First-principles data

infinite-layer PrNiO2
functional: HSE
remark: doubtful
calculated energy band gap: 0.00 eV

monoclinic ScBi2SbTe6 in Pm, 2D form, 1 ML
functional: HSE06+D3
calculated energy band gap: 1.33 eV

trigonal Nb2CSTe in P3m1, 2D form, 3-layer
functional: HISS
calculated energy band gap: 0.00 eV

tetragonal RaSr2F6 in I4/mmm
functional: HSE
calculated energy band gap: 7.99 eV